Simulation summary

Within r²SCAN+rVV10, the band of the antisymmetric N-C stretch of CH3 bonded to N (mixed with the rock of CH3 bonded to N; 2 modes per cell) at the reacting site after the step Si-H* + HfCp(NMe2)3 → Si-Hf(C5H5)(NMe2)2* + HNMe2 on Si(100)-(2×1) with the dangling bond of each dimer atom saturated by H (1.2 nm² surface cell) (remark: not checked against measurements; this method's intensities are noisy on Si and Ge, and weak ones by twofold or more; the product may have lower forms) is found to have an absolute IR intensity A per cell (E-field perpendicular to the surface) of 15 km/mol. Within r²SCAN+rVV10, the band of the C-C stretch of CH bonded to two C and Hf (mixed with the skeletal bend at HfH bonded to five C, N and O; the lower in wavenumber of 2 such; one mode per cell) at the reacting site after the step O-Hf(C5H5)(NMe2)2* → O-HfH(C5H5)(NMe2)* + MeN=CH2 (earlier: HfCp(NMe2)3 binds at O-H and loses NMe2 as HNMe2) on α-cristobalite SiO2(101) with 4.9 single silanols per nm² (1.6 nm² cell) (remark: not checked against measurements; the product may have lower forms) is found to have an absolute IR intensity A per cell (E-field perpendicular to the surface) of 0.3 km/mol. Within DFT-PBEsol, the band of the symmetric C-H stretch of CH2 bonded to C and N (one mode per cell) at the reacting site after the step Hf(NEtMe)4 → Hf(NEtMe)3* + NEtMe* on clean β-Si₃N₄(0001) slab (1.5 nm² surface cell) (remark: not checked against measurements; the product may have lower forms) is found to have an absolute IR intensity A per cell (E-field perpendicular to the surface) of 2.8 km/mol.